A neutral O-site vacancy in rhombohedral double perovskite Ba2BiO6Ta (supercell size: 40 atoms, reference: pure elements) was studied in r²SCAN (remark: doubtful), where its formation energy equals 4.45 eV.